Task: estimate the HISS result for TbAl₂Si₂ in P-3m1, trigonal.
Answer: calculated band gap 0.00 eV